{"formula": "intermetallic Ni2AgIn2", "case": "film, in (11-20) orientation,, thickness ≈ 9 Å", "xc": "HSE", "E_vac − E_F [eV]": 4.30}
{"formula": "In2Ga3AsSb4", "sg": "Cm", "case": "neutral Ga-on-In antisite (next to 3 As and 1 Sb), 30-atom cell, from the pure elements", "xc": "GGA-PBEsol", "formation energy [eV]": -0.01}
{"formula": "intermetallic MgLa2Sn9", "sg": "P4/mmm", "case": "neutral Mg-on-La antisite (MgLa), 24-atom supercell, elemental reference states", "xc": "DFT-LDA", "remark": "doubtful: it includes the strain energy of another functional's geometry", "formation energy [eV]": 2.48}
{"formula": "Mg2Fe3P (magnesium iron phosphide)", "sg": "R-3m", "case": "neutral Mg-on-Fe antisite (MgFe), 24-atom supercell, elemental reference states", "xc": "GGA-PBEsol", "remark": "not the ground state", "formation energy [eV]": 1.15}
{"formula": "Y6FeSn2", "sg": "P-62m", "xc": "r²SCAN", "remark": "doubtful: it includes the strain energy of another functional's geometry", "enthalpy of formation [eV/atom]": -0.48}
{"formula": "CaIrO4 (calcium iridium oxide)", "sg": "P21/c", "xc": "HSE", "magnetic moment per atom [μB per atom]": 0.17}
{"formula": "Ge2Si", "sg": "P-3m1", "case": "(10-10) surface, 6.8 Å film, hydrogen-capped", "xc": "r²SCAN", "calculated lowest direct bandgap [eV]": 1.760}
{"formula": "alpha-UH2O4", "case": "Nb dopant on a U site (NbU), 1 out of 8", "xc": "MACE-MPA-0+D3(BJ) (machine-learned potential)", "energy of substitution [eV]": 5.49}
{"formula": "CdAlCl4", "sg": "P-1", "case": "sheet, 2 layers", "xc": "mBEEF", "ionization potential [eV]": 6.90}
{"formula": "InAl2AsSb2(010) surface", "sg": "Imm2", "case": "12.9 Å thick", "xc": "r²SCAN+SOC", "remark": "doubtful: it includes the strain energy of another functional's geometry", "E_surf [J m-2]": 0.62}
{"formula": "SnAs (tin monoarsenide)", "sg": "I4mm", "case": "(100) facet, 4.0 Å thick", "xc": "r²SCAN", "average nearest-neighbor distance ⟨d_NN⟩ [Å]": 2.631, "slab thickness between the outermost nuclei [Å]": 1.871, "closest atom–atom distance [Å]": 2.631}
{"formula": "Lu2BiO2 (lutetium bismuth oxide)", "sg": "I4/mmm", "case": "(101) facet, 3.6 Å thick", "xc": "r²SCAN+D3(BJ)-ATM", "E_surf [J m-2]": 1.05}
{"formula": "CdO", "sg": "P63/m", "case": "(0001) surface, 3.7 Å film", "xc": "HSE", "calculated E_g [eV]": 2.85, "lab value": "bulk CdO (Fm-3m): optical gap = 2.3 eV"}
{"formula": "infinite-layer CaCuO2", "case": "In dopant on a Ca site (InCa), 1 out of 8", "xc": "r²SCAN+D4", "D(E) averaged from about 0.4 eV below to about 0.4 eV above E_F [states/eV per atom]": 0.163}
{"formula": "Ga2Al2NP3", "sg": "R3m", "xc": "r²SCAN+D3(BJ)", "calculated lowest direct bandgap [eV]": 0.440}
{"formula": "ordered In0.5Al0.5S", "sg": "Pnma", "case": "Pb dopant on an In site (PbIn), 12.5% Pb substitution", "xc": "vdW-DF-cx", "calculated maximum gap around the Fermi energy [eV]": 0.585, "calculated energy of the lowest unoccupied state relative to the highest occupied state [eV]": 0.000}
{"formula": "intermetallic Ca2MgCoRh", "sg": "C2/c", "xc": "PBEsol+DMFT", "maximum long-time d-shell magnetic moment in the paramagnetic phase [Bohr magnetons]": 0.924, "maximum short-time (τ = 0) d-shell moment [Bohr magnetons]": 1.493, "effective mass enhancement": 2.345}
{"formula": "Y4BiTe3 (yttrium bismuth telluride)", "sg": "I4/mmm", "case": "(100) facet, 15.3 Å thick", "xc": "DFT-LDA", "D(E) averaged from about 0.2 eV below to about 0.2 eV above E_F [states/eV per atom]": 0.498}
{"formula": "Ti3Te (titanium telluride)", "sg": "P1", "case": "Se dopant on a Te site (SeTe), 1 out of 8", "xc": "r²SCAN+SOC", "remark": "doubtful: it includes the strain energy of another functional's geometry", "energy of substitution [eV]": -1.02}
{"formula": "Mg2CdZn2Se5 (magnesium cadmium zinc selenide)", "sg": "I-4m2", "case": "(100) facet, 8.2 Å thick", "xc": "PET-OMat-S (machine-learned potential)", "E_surf [J m-2]": 0.34}
{"formula": "W5Cr3N8 (tungsten chromium nitride)", "sg": "P3m1", "xc": "HSE", "remark": "doubtful: the cell isn't fully relaxed", "D(E) averaged from about 0.4 eV below to about 0.4 eV above E_F [states/eV per atom]": 0.260, "near-E_F spin polarization [%]": 13.74, "largest on-site spin moment [Bohr magnetons]": 2.014}
{"formula": "intermetallic MoPt3(110) surface", "sg": "Pmmm", "case": "9.0 Å thick", "xc": "HSEsol", "D(E) averaged from about 0.2 eV below to about 0.2 eV above E_F [states/eV per atom]": 0.646}
{"formula": "In4GaAl2N7 (indium gallium aluminum nitride)", "sg": "Cm", "case": "Pb dopant on an In site (PbIn) (site 1 of 4), 1 out of 8", "xc": "r²SCAN", "length of lattice vector a [Å]": 14.76, "b [Å]": 3.350, "unit-cell parameter c [Å]": 8.306, "average bond length at the dopant site (4 nearest neighbors) [Å]": 2.248, "ΔV_atom/V_atom [%]": 1.729}
{"formula": "intermetallic Pd4Cu3In2(010) surface", "sg": "C2/m", "case": "4.0 Å thick", "xc": "optB88-vdW", "calculated E_g [eV]": 0.00}